Computed values

crystal  system  functional  Bader charge of O (one atom 3.0 Å from the defect's centre) [e]  Bader charge of Si (one atom 3.3 Å from the defect's centre) [e]  Bader charge of Si (one atom 3.4 Å from the defect's centre) [e]  Bader charge of O (one atom 3.4 Å from the defect's centre) [e]  Bader charge of O (one atom 3.6 Å from the defect's centre) [e]  Bader charge of O (one atom 4.0 Å from the defect's centre) [e]
α-quartz silicon dioxide  sodium interstitial paired with a tin dopant on a silicon site (Na_i–Sn_Si), charge +1  r2SCAN  -1.64  3.25  3.25  -1.64  -1.42  -1.64